DFT results

crystal & symmetry & system & theory & result & expt. \\
\hline
Co2 Mg1 & Fd-3m & - & PBE & heat of formation -0.01 eV/atom & - \\
Fe4 Sc1 Ti1 & P6_3mc & - & r2SCAN & total magnetic moment per atom 1.15 Bohr magnetons per atom & - \\
Pr2NCl3 & Ibam & - & PBE & volume per atom 24.8 Å³/atom & - \\
Mn1 Sb4 Ti1 & I422 & - & r2SCAN & highest magnetic moment on any atom 3.77 μ_B; μ_0M 0.28 T; magnitude of the spin polarization at the Fermi level 50 %; energy of the lowest non-ferromagnetic order relative to the ferromagnetic state 94.4 meV per magnetic atom & - \\
LiAs3Se5 & P-1 & - & HSE06 & calculated bandgap energy 0.66 eV & - \\
La2 O7 Pb2 & Cmc2_1 & - & r2SCAN & heat of formation -2.19 eV/atom & - \\
MnP-type FeS & - & - & r2SCAN & highest magnetic moment on any atom 3.18 μ_B; μ_0M 0.00 T; magnitude of the spin polarization at the Fermi level 0.0 %; energy of the lowest non-ferromagnetic order relative to the ferromagnetic state -184 meV per magnetic atom & FeS (hexagonal): ordered moment 4 μB (for Fe, neutron diffraction) \\
Cr2O3 & R-3 & - & PET-OMat, harmonic (on a structure that the potential relaxed and DFT didn't) & lowest zone-center optical phonon frequency (MLIP, imaginary shown as negative) 167 1/cm; highest Γ-point phonon frequency without LO-TO splitting (machine-learning potential) 674 1/cm; lowest cell-doubling zone-boundary phonon frequency (MLIP, imaginary modes shown as negative) 114 1/cm; most negative phonon frequency (MLIP, 0 if no imaginary modes) 0 1/cm; phonon ω_max (MLIP) 683 1/cm; ⟨ω_ph⟩ (ML potential) 392 1/cm & - \\
Br6 Cs3 Lu1 & R-3c & - & r2SCAN & density 3.91 g/cm^3; decomposition energy (negative if stable) 9 meV atom⁻¹; cohesive energy (E_coh) 3.55 eV/atom & - \\
Mn2TlSbTe & I4mm & - & r2SCAN & total magnetic moment per atom 0.00 Bohr magnetons per atom & - \\
Al3O4Cl & R-3 & - & r2SCAN+rVV10 & K_0 33 GPa & - \\
MgAlPSe & Pmn21 & - & r2SCANh & heat of formation -1.07 eV/atom & - \\
F3 Sb1 & I-43m & - & r2SCAN+D4 & total magnetic moment per atom 0.00 Bohr magnetons per atom & - \\
Ba2 La1 O6 Sb1 & Fm-3m & - & r2SCAN & density 6.44 g/cm^3; decomposition energy (negative if stable) 9 meV atom⁻¹; cohesive energy (E_coh) 5.61 eV/atom & - \\
Cl2 Mn2 S1 & P-3m1 & - & r2SCAN+rVV10 & total magnetic moment per atom 0.00 Bohr magnetons per atom & - \\
NaMn4AsS3 & Pmm2 & - & r2SCAN & volume per atom 25.1 Å³/atom & - \\
As1 Au1 K1 Rb1 & Pmmn & species: K & r2SCAN+rVV10 & energy to give off solid K 0.78 eV per K atom; relative mass loss Δm/m_0 for the first K removal step 4.9 % & - \\
Br6 Li2 Mg1 Tl1 & P-1 & - & r2SCAN+rVV10 & total magnetic moment per atom 0.00 Bohr magnetons per atom & - \\
Na3TaS4 & R3c & - & PBE & K_0 13 GPa & - \\
MoNiAs2 & P63/mmc & no spin & r2SCAN & volume per atom 15.2 Å³/atom & - \\
Ac1 K1 Mo2 O8 & P-3m1 & - & HSE06 & total magnetic moment per atom 0.00 Bohr magnetons per atom & - \\
Rb2Mn3F12 & C2/m & - & PBE & heat of formation -2.50 eV/atom & - \\
NiVO(PO4) & C2/c & - & PBE+U & total magnetic moment per atom 0.50 Bohr magnetons per atom & - \\
colquiriite-type LiSrCrF6 & - & element: Cr & PBEsol+U+V (U and V by linear response) & maximum local magnetic moment (PBEsol+U+V) 2.39 μ_B & - \\
Ba1 Br6 Ge2 & R3 & - & vdW-DF-cx & density 4.09 g/cm^3; decomposition energy (negative if stable) 79 meV atom⁻¹ & - \\
cubic perovskite SrFeO3 & - & - & r2SCAN & heat of formation -2.28 eV/atom & - \\
GaGe2As & R3m & - & HSE06 & calculated bandgap energy 0.94 eV & - \\
Rb2PbBr2Cl4 & I4/mmm & - & r2SCAN & r2SCAN high-frequency relative permittivity 3.45 & - \\
antiperovskite Fe3SnN & Pm-3m & - & r2SCAN & density 8.32 g/cm^3; decomposition energy (negative if stable) 149 meV atom⁻¹; cohesive energy (E_coh) 4.33 eV/atom; density of states at the Fermi energy 0.58 per eV per atom & - \\
Br4 Cs1 Fr1 Pd1 & C2/m & - & the RPA on the volume (on PBEsol's orbitals) & V_RPA 37.53 Å³/atom & - \\
Ti2MnCu & P4/nmm & - & r2SCAN & highest magnetic moment on any atom 0.54 μ_B; μ_0M 0.00 T; magnitude of the spin polarization at the Fermi level 0.0 %; energy of the lowest non-ferromagnetic order relative to the ferromagnetic state -23 meV per magnetic atom & - \\
Au1 Fe3 N1 & Pm-3m & - & PBE & highest magnetic moment on any atom 2.27 μ_B; μ_0M 1.48 T; magnitude of the spin polarization at the Fermi level 69 %; energy of the lowest non-ferromagnetic order relative to the ferromagnetic state 76 meV per magnetic atom & - \\